Calculated properties

With harmonic transition-state theory on RPBE//rev-vdW-DF2, we obtain for the reaction Ru(EtCp)(dmpd)* + O* → Ru(CH3C(CH)CHC(CH2)CH3)(EtCp)* + OH* on Ru(0001) (dmpd: 2,4-dimethylpentadienyl) a log10(k_rev/s⁻¹) at 300 °C, per site at unit coverages of -8.6. With PBE0-D3(BJ)//ωB97X-D3(BJ), we obtain for gas-phase Pd(OH)2 fragmentation yielding Pd(OH) and OH (remark: not checked against measurements) a dissociation energy at 0 K of 2.52 eV. Calculations on gaseous Al(N(CH3)2)2(Me-amd) (Me-amd: N,N'-dimethylacetamidinate) with PBE0-D3(BJ) yield a μ_D of 4.31 D, an E_HOMO of -5.25 eV, a calculated frontier orbital energy gap of 4.81 eV, a ZPE of 777.3 kJ mol⁻¹ and an entropy S°(T) at T = 298 K of 581 J/(mol K). With r²SCAN+rVV10, we obtain for a single Re atom on free-standing graphene with a six-atom hole (one ring) (remark: this method missed its lab check) an adsorption energy at the most stable site relative to bulk Re, negative if more stable than the bulk of -0.33 eV and an energy of the lowest-energy site referenced to the adatom on the pristine sheet of -8.12 eV. Calculations on an adlayer of atomic H on Al-terminated Al3Ti(110) (1.4 nm² cell) with rev-vdW-DF2 (remark: not checked against measurements) yield an integral formation energy per adsorbate at 15.0 nm⁻², referred to gaseous H2 of -0.10 eV, an integral formation energy per adsorbate at 17.1 nm⁻², referred to gaseous H2 of -0.11 eV and an integral formation energy per adsorbate at 21.4 nm⁻², referred to gaseous H2 of -0.09 eV. Calculations on an O atom (bonded to 3 Ga; 3.96 Å from the defect) at an O vacancy holding two H (charge +2; as one H on metal and a hydroxyl; the missing O was bonded to 4 Ga; nearest metals Ga at 1.8 Å, Ga at 2.1 Å, Ga at 2.2 Å, Ga at 2.4 Å and Ga at 3.3 Å) in Ga2O3 in the amorphous state with DFT-r2SCAN (remark: not checked against measurements; a learned potential made the glass; without the cell's charged background, about 0.2 eV higher per unit of positive charge; with the core hole its sign may differ) yield an O 1s binding energy shift in the initial-state approximation, relative to the O mean in the pristine film of 0.07 eV and an initial-state O 1s core-level shift (CLS) from the same atom's binding energy in the pristine structure of -0.02 eV. With transition-state theory on HSE06-D3(BJ)//r²SCAN+rVV10, we obtain for the reaction O-H* + AlMe3 → O-AlMe2* + CH4 (AlMe3 = trimethylaluminium) at a full inhibitor layer of bis(dimethylamino)dimethylsilane (bound by SiMe2(NMe2)2 + H* → SiC4H12N* + C2H7N; 2.1 per nm²) on a-SiO2 with a surface OH coverage of 4.1 per nm² (1.45 nm² periodic slab, gas held at 10 Pa) (remark: not checked against measurements; one patch of a glass that a learned potential made; the slab has a lower form; with estimated vibrations) an activation energy for reaction out of the adsorbed state from the Arrhenius equation at 250 °C of 1.29 eV, a log10 of the surface reaction rate constant relative to the adsorbed state, k in s⁻¹, T = 250 °C of 0.6, a log10 of the backward rate constant (s⁻¹) at 250 °C of -4.6 and a lg of the reactive collision probability at the surface at 250 °C of -6.8. With one-shot HSE06 on r²SCAN+rVV10 orbitals and geometries, we obtain for a free-standing (-101) film of 8 cation layers cut from monoclinic (P21/c) Hf0.5Zr0.5O2 (Hf and Zr in alternate planes, at +3% biaxial strain, bare) (remark: not checked against measurements) a γ_surf (mean of both faces, relative to the equally strained crystal) of 1.26 J m-2, an energy relative to the unstrained bulk monoclinic (P21/c) phase of 446.9 meV per cation and a parent-crystal energy at the film's strain, referenced to the bulk monoclinic P21/c phase at zero strain of 82.6 meV per cation. Calculations on chlorine diffusing interstitially in cubic TiN [Fm-3m] (between jumps Cl replaces a lattice N and forces it out, taken at the rate-limiting saddle for 3D migration, where Cl adjoins 4 N and 4 Ti and host N lies off the regular sites) with DFT-r2SCAN yield a minimum Cl-N distance of 2.02 angstrom, a minimum Cl-Ti distance of 2.14 angstrom, a distance from Cl to the nearest ideal N lattice site (vacant) of 1.17 angstrom and a jump length of Cl of 1.21 angstrom. With optB88-vdW//r²SCAN+rVV10, we obtain for the reaction N-H* + MoCl5 → N-MoCl4* + HCl at a full inhibitor layer of 2,2,6,6-tetramethyl-3,5-heptanedione (enol) (bound by Hthd + NH2* → C11H19O2* + NH3; 1.7 per nm²), less one molecule per cell, on a-Si3N4 slab terminated by NH2 (4.3 nm⁻²) and NH (4.3 nm⁻²) (surface cell area 1.16 nm²) (remark: not checked against measurements; an unconfirmed saddle; its edge-sharing tetrahedra may be unusually reactive; one patch of a glass that a learned potential made; the adsorbed precursor is ionized, so this holds only at about one per cell; the reference layer relaxed to a lower form; the slab has a lower form) a reaction barrier from the adsorbed state of 0.20 eV. Calculations on the initial uptake of (ethylcyclopentadienyl)(pyrrolyl)ruthenium after the inhibitor acetylacetone (enol) (100 Pa; a full layer wherever it stays) on Ru(0001) (clean) vs. a-SiO2 (4.1 OH nm⁻²) (10 Pa precursor partial pressure) with transition-state theory on optB88-vdW//r²SCAN+rVV10 (no better than guessing on published processes) (remark: r2SCAN+rVV10 missed its lab check on sticking probabilities; first steps on ideal surfaces, not a film's selectivity; one patch of a glass that a learned potential made; the limits are for a further step that takes 1 s or no time; the slab has a lower form; this approach missed its lab check on selectivity; uptake on Ru(0001) is rough; uptake on SiO2 is rough) yield a lower bound on log10(r_uptake on Ru(0001) / r_uptake on SiO2) at 250 °C of -14.2 and an upper limit of log10 of the uptake rate on Ru(0001) over that on SiO2 at 250 °C of -11.8. With r²SCAN+rVV10//rev-vdW-DF2, we obtain for the reaction SiClN(C(CH3)(NCH3))(CH3)* → SiN(C(CH3)(NCH3))(CH3)* + Cl* on Co/Si-terminated CoSi(100) (remark: not checked against measurements; the slab's lower magnetic state isn't used) a surface reaction energy ΔE, each adsorbate in its own cell of 0.27 eV. With DFT-r2SCAN, we obtain for GaN:La (8.33 cat%), layered hexagonal structure with the layers fixed flat (fully relaxed, single Ga44La4N48 SQS) (remark: not checked against measurements) an a-axis lattice parameter of 3.375 angstrom and a c-axis lattice parameter of 4.889 angstrom. Calculations on gas-phase ligand exchange between SiCl4 and Al(C2H5)3 to form SiCl3CH2CH3 and Al(C2H5)2Cl with ωB97M-V//ωB97X-D3(BJ) yield a transmission coefficient κ (Eckart tunneling, highest TS, 100 °C) of 1, a transmission coefficient κ (Eckart tunneling, highest TS, 200 °C) of 1, a transmission coefficient κ (Eckart tunneling, highest TS, 300 °C) of 1 and a transmission coefficient κ (Eckart tunneling, highest TS, 400 °C) of 1. With r²SCAN-D4//ωB97X-D3(BJ), we obtain for the gas-phase dissociation CuCl(NMe3) → Cu(NMe3) + Cl (remark: not checked against measurements) a dissociation energy at 0 K of 5.03 eV. Calculations on gaseous ZrMe4 (name: tetramethylzirconium) with ωB97M-V without VV10//ωB97X-D3(BJ) (remark: not checked against measurements) yield a mean static electronic polarizability ⟨α⟩ of 15.1 Å³. Calculations on wurtzite AlN with Sc on 8.33% of the cation sites ((0001) film at +3% biaxial strain, one quasi-random Al44Sc4N48 cell) with DFT-PBEsol (remark: not checked against measurements) yield an open-circuit LA velocity along c, v_L^D of 9.44 km s⁻¹. With PBE0-D3(BJ) on r²SCAN+rVV10 geometries, we obtain for the reaction Si-O + HCl → Si-Cl + H-O of one molecule with one Si-O bond in carbon-bridged OSG (SiCOH) with bridging CH2:O = 1:3 (model Si32C16O48H32) (cleavage of one 1.63 Å bond chosen for a low-lying product, between an attacked Si bonded to 3 O and 1 C and a leaving O bridging 2 Si at an angle of 148°) (remark: the glass is a bond-switching model) a calculated electronic gap of the cell at k = 0 before the gas molecule enters of 7.17 eV, a calculated E_g(Γ) of the cell in the reactant complex of 7.19 eV, a calculated E_g (Γ point, TS) of 7.08 eV and a calculated E_g(Γ) of the product cell of 7.28 eV. Calculations on a 5-layer stack of InSe in AbbA BccB AbbA BccB AbbA stacking (sites lettered from the bottom, anions in capitals) with HSE06 on r²SCAN+rVV10 geometries (remark: not checked against measurements) yield a VBM with respect to the top-side vacuum level (at 0.09 of the way from Γ to M) of -5.879 eV, a fraction of the VBM state localized on layer 1 from the bottom of 10 %, a fraction of the VBM state localized on layer 2 from the bottom of 24 %, a fraction of the VBM state localized on layer 3 from the bottom of 33 %, a fraction of the VBM state localized on layer 4 from the bottom of 24 % and a fraction of the VBM state localized on layer 5 from the bottom of 10 %. With HSE06 on r²SCAN geometries, we obtain for an O atom (bonded to 4 Zn at 1.90 to 2.12 Å) in amorphous In-Zn oxide (In:Zn = 1:3) (defect-free, quenched sample 3) (remark: such values missed their lab check; a learned potential made the glass) a nuclear quadrupole coupling constant C_Q of ¹⁷O of -2.27 MHz. Calculations on the gas-phase dissociative electron attachment e⁻ + SnBr3I → SnBr2I + Br⁻ with ωB97M-V//ωB97X-D3(BJ) (remark: not checked against measurements) yield a thermodynamic threshold (T = 0 K) of -0.38 eV. With rev-vdW-DF2//r²SCAN+rVV10, we obtain for the etch step *MoCl2 + *Cl → MoCl3(g) (the Mo is an adatom, and takes Cl from the terrace) on Mo(110) with 0.9 Cl per nm² on its terrace (1.12 nm² cell) (remark: not checked against measurements) a ΔE_r to the lowest-energy adsorbed product found of 0.71 eV. With ωB97M(2)//PBE0-D3(BJ), we obtain for the gas-phase reaction InCl2(NHtBu) → InCl2(NH2) + Me2C=CH2 (remark: not checked against measurements) an enthalpy change of the reaction at 298 K of 70.0 kJ mol⁻¹. With DFT-r2SCAN, we obtain for the intrinsic stacking fault on (111) in a random fcc Cu0.833Ga0.167 alloy (without segregation) (remark: rough) a rigid-body expansion along the fault-plane normal of 0.00 angstrom. Calculations on SiHCl2(ads) → SiCl2(ads) + H(ads) on Si-terminated RhSi(011) (MnP type, axes b < a < c) with RPBE//rev-vdW-DF2 (remark: not checked against measurements) yield a surface reaction energy ΔE, each adsorbate in its own cell of -0.19 eV. With DD-PBE0 on r²SCAN geometries, we obtain for Zn interstitial in a-InGaZnO4 (total charge +2, sample mean over the set of cells) (remark: not checked against measurements; a learned potential made the glass; a lower path may be missing) an E_m (10 Å, from lowest-energy site) of 2.01 eV. With PBEsol + a Boltzmann size-effect model, we obtain for Heusler LiIrGa2 (orientation-averaged, single crystal, diffuse surface scattering (p = 0)) (remark: not checked against measurements; its bulk resistivity comes from a calculation that missed its lab check) an electrical resistivity as a 5 nm thin film at 295 K of 24.6 μΩ·cm, an electrical resistivity as a 10 nm thin film at 295 K of 20.5 μΩ·cm, an electrical resistivity as a 20 nm thin film at 295 K of 18.5 μΩ·cm and an electrical resistivity as a 50 nm thin film at 295 K of 17.4 μΩ·cm. With LAK on r²SCAN geometries, we obtain for a Zn atom (bonded to 4 O at 1.88 to 2.06 Å) (the higher in coupling of 2 such) in amorphous In-Ga-Zn oxide (In:Ga:Zn = 2:1:1) (defect-free, quenched sample 3) (remark: such values missed their lab check; a learned potential made the glass; the sign means little, as η is near 1) a ⁶⁷Zn C_Q of 21.4 MHz. Calculations on the reaction MoO2Cl2 → MoO2Cl* + Cl* on hydroxylated monoclinic ZrO2 (-111) surface with a bridging OH density of 4.5 nm⁻² (1.33 nm² periodic slab, gas held at 10 Pa) with transition-state theory on optB88-vdW//r²SCAN+rVV10 (remark: r2SCAN+rVV10 missed its lab check on sticking probabilities; includes a rearrangement of the surface; other bonds change too; with estimated vibrations) yield a log10 of the surface reaction rate constant relative to the adsorbed state, k in s⁻¹, T = 250 °C of 7.9. Calculations on the gas-phase reaction Ge(mmp)2 → Ge(mmp) + mmp (mmp: 1-methoxy-2-methyl-2-propoxo) with a collision-limit estimate on ωB97M(2)//PBE0-D3(BJ) (remark: not checked against measurements) yield a common logarithm of an upper bound on the high-pressure-limit rate constant in s⁻¹ at 200 °C of -24.1, a common logarithm of an upper bound on the high-pressure-limit rate constant in s⁻¹ at 300 °C of -16.1 and a common logarithm of an upper bound on the high-pressure-limit rate constant in s⁻¹ at 400 °C of -10.5. Calculations on AlMe2Cl adsorbed on hydroxylated anatase TiO2(001), with 4.7 terminal OH per nm² (coverage 0.78 per nm², intact) with rev-vdW-DF2//r²SCAN+rVV10 (remark: not checked against measurements; the real surface's reconstruction is left out; counts from the monomer, though the vapour can be largely dimers; at best metastable, as a reacted form is lower in r2SCAN+rVV10) yield an electronic adsorption energy ΔE_ads, exothermic negative of -1.46 eV. With r²SCAN+rVV10, we obtain for Nd-substituted polar orthorhombic HfO2 with Nd on 12.5% of cation sites and 3.12% of the O sites vacant to compensate it (0 GPa, one Hf28Nd4O62 quasirandom supercell, spatially uniform +P to −P switching, cross-plane oxygen motion through Pbcm) (remark: the polar phase is strongly distorted; includes an atom's hop to another site) an average anion displacement during polarization switching, measured against the cations of 0.828 angstrom and an effective charge per anion over the polarisation reversal path of -2.00 e.